[r2SCAN meta-GGA] an O vacancy in amorphous In-Ga-Zn oxide (In:Ga:Zn = 4:2:3), mean over O sites bonded to 1 Ga + 2 Zn (remark: a learned potential made the glass; not checked against measurements): energy referenced to the average over O sites, charge +2 = -0.12 eV
[r2SCAN meta-GGA] an O vacancy in amorphous In-Ga-Zn oxide (In:Ga:Zn = 2:1:2), mean over O sites bonded to 1 Ga + 2 Zn (remark: a learned potential made the glass; not checked against measurements): energy referenced to the average over O sites, charge +2 = 0.43 eV